| formula | theory | remark | result |
|---|---|---|---|
| single Sn adatom at a densely packed step edge of Nb(110) | transition-state theory on r2SCAN+rVV10 with PBEsol's prefactor | this method missed its lab check on barriers; the program warned about an electronic state; the slab's magnetism may be an artefact | Γ$_{hop}$ per path for step descent at 25 °C 6.7e-05 s⁻¹; Γ$_{hop}$ per path for step descent at 100 °C 0.14 s⁻¹; Γ$_{hop}$ per path for step descent at 250 °C 820 s⁻¹; Γ$_{hop}$ per path for step descent at 400 °C 100000 s⁻¹ |
| a single Co adatom at a B step (with a triangular microfacet) of Pd(111) | transition-state theory on r2SCAN+rVV10 with PBEsol's prefactor | this method missed its lab check on barriers; the adatom is metastable, as it's lower once it enters or rearranges the surface; the slab's magnetism may be an artefact | Γ$_{hop}$ per path for step descent at 25 °C 9.1 s⁻¹; Γ$_{hop}$ per path for step descent at 100 °C 1900 s⁻¹; Γ$_{hop}$ per path for step descent at 250 °C 810000 s⁻¹; Γ$_{hop}$ per path for step descent at 400 °C 2.4e+07 s⁻¹ |
| a single In adatom at an A step (with a square microfacet) of Zn(0001) | transition-state theory on PBEsol with r2SCAN+rVV10's prefactor | the same calculation in r2SCAN+rVV10 missed its lab check on barriers; only a scale, as the barrier is under 3 kT | Γ$_{hop}$ per path for step descent at 400 °C 5.5e+10 s⁻¹ |
| isolated Pt adatom at the B-type step (triangular microfacet) on Mg(0001) | transition-state theory on RPBE with r2SCAN+rVV10's prefactor | the same calculation in r2SCAN+rVV10 missed its lab check on barriers; the adatom is metastable, as it's lower once it enters or rearranges the surface | Γ$_{hop}$ per path for step descent at 25 °C 54 s⁻¹; Γ$_{hop}$ per path for step descent at 100 °C 6900 s⁻¹; Γ$_{hop}$ per path for step descent at 250 °C 1.7e+06 s⁻¹; Γ$_{hop}$ per path for step descent at 400 °C 3.7e+07 s⁻¹ |
| a single Zn adatom at a B step (with a triangular microfacet) of Al(111) | transition-state theory on PBEsol with r2SCAN+rVV10's prefactor | the same calculation in r2SCAN+rVV10 missed its lab check on barriers | Γ$_{hop}$ per path for step descent at 25 °C 3.9e+10 s⁻¹ |
| single adatom of Al at a step of type A (square microfacet) on Zr(0001) | transition-state theory on r2SCAN+rVV10 with PBEsol's prefactor | this method missed its lab check on barriers; the slab's magnetism may be an artefact | Γ$_{hop}$ per path for step descent at 25 °C 9.7e-09 s⁻¹; Γ$_{hop}$ per path for step descent at 100 °C 0.00014 s⁻¹; Γ$_{hop}$ per path for step descent at 250 °C 8.1 s⁻¹; Γ$_{hop}$ per path for step descent at 400 °C 3500 s⁻¹ |